| formula | space group | functional | volume [Å³ per atom] |
|---|---|---|---|
| ZnPt(CN)4 | P42/mcm | r²SCAN | 19.3 |